First-principles data

[LAK on r2SCAN geometries] amorphous In-Ga-Zn oxide (In:Ga:Zn = 1:2:1), Zn atom (bonded to 3 O; to 4 O without the defect; 3.24 Å from the defect) at an O vacancy (charge +2; the missing O was bonded to 2 Ga and 1 Zn; nearest metals Ga at 1.9 Å, Zn at 2.3 Å, Ga at 2.6 Å, Zn at 3.2 Å and Zn at 3.2 Å) (remark: such values missed their lab check; a learned potential made the glass): quadrupole coupling C_Q of ⁶⁷Zn = 53.7 MHz
[RPBE//r2SCAN+rVV10] H-covered Ge(110) with one adatom bound to each topmost Ge, etch step (*Ge)(*GeH)2GeH + Br(g) → (*Ge)(*GeH)2Ge• + HBr(g) (Br• taking H), cell area 1.36 nm² (remark: not checked against measurements; other bonds change too; without the halogen atom's spin-orbit coupling): reaction energy (from the separated reactants to the separated products) = -0.95 eV, reaction energy (from the separated reactants to the adsorbed products, before desorption) = -0.97 eV
[r2SCAN] amorphous oxide of In and Zn in the atomic ratio 1:3, Zn atom (bonded to 5 O; 3.41 Å from the defect) at an O vacancy with one H 3.9 Å away (charge -1; as H on metal; the missing O was bonded to 1 In and 3 Zn; the metals nearest to the vacant site are Zn at 1.5 Å, Zn at 1.7 Å, Zn at 1.8 Å, Zn at 2.6 Å and Zn at 2.9 Å) (remark: not checked against measurements; a learned potential made the glass; metals trap two of the electrons, and in HSE06 such forms are almost never as stable as charge +1; without the cell's charged background, about 0.2 eV higher per unit of positive charge; with the core hole its sign may differ): initial-state Zn 1s binding-energy shift (relative to its element's mean in the defect-free film) = -0.16 eV, initial-state Zn 1s binding-energy shift (relative to the same atom without the defect) = 0.05 eV
[PBEsol on rescaled r2SCAN geometries] NbAs [I41md], free-standing 2.95 nm thick (001) film, 20 atomic layers, unlike faces with the top one Nb-terminated, with 8.3 F atoms/nm² adsorbed in an ordered layer on the top face (remark: this method missed its lab check on elements' work functions): work function (mean of the top and bottom faces) = 5.38 eV